Simulation summary

A neutral Si vacancy (next to 2 Ge, 1 Si and 1 Sn) in Sn5Ge3Si4 (P1) (24-atom cell) was studied in r2SCAN meta-GGA, where its avg. 1NN radial relaxation around the defect (+ outward, − inward) equals -0.472 angstrom and its largest host-atom relaxation distance equals 1.981 angstrom.
Within HSE06 hybrid DFT, cobalt on the niobium site in potassium metaniobate (No. 99) (25% Co) is found to have a total magnetic moment per cell of 2 μB and a largest atomic spin magnetic moment of 1.256 μB.
Within r2SCAN meta-GGA, ordered Mn2CoSn0.5Si0.5 (No. 115) is found to have a density of states N(E) averaged over approximately EF ± 0.4 eV of 0.819 states/eV per atom, a spin polarisation in the vicinity of the Fermi level of -42.80 % and a largest atomic spin magnetic moment of 3.298 μB.
Within DFT-LDA, a sheet of KSnFBr2 (No. 11) (1 layer) is found to have a conduction-band effective mass of 0.44 m_e.
HfZrTaS6 (hafnium zirconium tantalum sulfide) (No. 8) was studied in rev-vdW-DF2, where its density of states N(E) averaged over approximately EF ± 0.2 eV equals 0.320 states/eV per atom.
Within DFT (PBEsol), palladium on the iridium site in Ru-Ir compound RuIr3 (No. 194) (1 in 18) is found to have a density of states N(E) averaged over approximately EF ± 0.4 eV of 1.103 states/eV per atom.
The (101) surface of ScHfAg4 (P4/mmm) (13.0 Å film) was studied in DFT-LDA (remark: doubtful: it includes the strain energy of another functional's geometry), where its surface energy γ equals 2.0 J/m².
Iron on the chromium site in Ta3CrC4 (tantalum chromium carbide) (No. 123) (1 in 4) was studied in r2SCAN meta-GGA, where its density of states N(E) averaged over approximately EF ± 0.4 eV equals 0.356 states/eV per atom, its spin polarisation in the vicinity of the Fermi level equals 5.83 %, its total magnetic moment per cell equals 9.881 μB and its largest atomic spin magnetic moment equals 2.838 μB.
The (11-20) facet of La-Co compound LaCo2 (No. 191) (9.7 Å film) was studied in HSE06 hybrid DFT (remark: doubtful), where its vacuum work function equals 2.9 eV.
Y3AuAl3Si2 (P-62m) was studied in r²SCAN+SOC, where its formation energy per atom equals -0.8 eV atom⁻¹.
Within TASK, scandium on the calcium site (11-fold site) in Ca3SiO (No. 74) (4.17% Sc) (remark: doubtful) is found to have a total magnetic moment per cell of 0.185 μB and a largest atomic spin magnetic moment of 0.143 μB.
Within EV93, MgZn5O6 (magnesium zinc oxide) (No. 12) is found to have a conduction-band effective mass of 0.23 m_e.
Within DFT (PBEsol), the neutral fluorine self-interstitial in LiCaGaF6 (lithium calcium gallium fluoride) (No. 149) (27-atom cell) is found to have a calculated widest gap in the density of states around EF of 4.842 eV and a calculated E_LUMO − E_HOMO of 1.343 eV.
Within AM05, a neutral Li interstitial in LiZnBO3 (P-1) (48-atom cell, from the pure elements) (remark: doubtful: it includes the strain energy of another functional's geometry) is found to have a defect formation enthalpy ΔHf of 0.9 eV.
a strontium hexafluorogermanate(11-20) slab (No. 166) (10.7 Å film) was studied in r2SCAN meta-GGA, where its calculated band gap equals 6.7 eV.
The (101) facet of Sc2Sb (scandium antimonide) (No. 129) (3.7 Å film) was studied in r2SCAN meta-GGA, where its mean nearest-neighbour distance equals 2.853 angstrom, its separation of the film's two opposite outermost atomic planes equals 2.119 angstrom and its closest atom–atom distance equals 2.853 angstrom.
Within DFT (PBEsol), cadmium on the gallium site (site 4 of 4) in Ga7N2P5 (No. 119) (2.86% Cd) is found to have a calculated widest gap in the density of states around EF of 0.216 eV and a calculated E_LUMO − E_HOMO of 0.000 eV.
Within HSE06 hybrid DFT, Zr substituting for Sb (next to 6 Se) in Sb2Se2Te (R3m) (1 in 14) (remark: doubtful: it includes the strain energy of another functional's geometry) is found to have an energy of substitution of -3.0 eV.
an AgP3O8(110) slab (No. 12) (12.3 Å film) was studied in DFT (PBEsol), where its surface energy γ equals 1.3 J/m².
A sheet of Ti2VSn2S10 (titanium vanadium tin sulfide) (No. 12) (1 layer) was studied in HSEsol (remark: doubtful: this k-mesh is coarse for a metal), where its ionization potential (IP) equals 6.8 eV.
Within HLE17, BiAlTe3 (bismuth aluminum telluride) (No. 11) (remark: doubtful) is found to have a directional harmonic mean hole mass ⟨1/mh*⟩⁻¹ of 0.826 m_e.
Tantalum on the tin site in SrSnF6 (strontium tin fluoride) (No. 149) (1 in 6) was studied in HSE06 hybrid DFT, where its lattice parameter a equals 5.587 angstrom, its cell length c equals 5.262 angstrom, its average of the 6 shortest interatomic distances from the doping site equals 1.984 angstrom and its atomic volume change ΔΩ/Ω0 equals 0.481 %.
Within OFR2, ordered Ba1.5Sr1.5GeO (No. 166) is found to have a mean atomic volume of 28 Å3/atom.
The (110) surface of MnFe2Ni3 (C2/m) (9.3 Å film) was studied in MACE-MPA-0 (machine-learned potential), where its surface energy γ equals 2.6 J/m².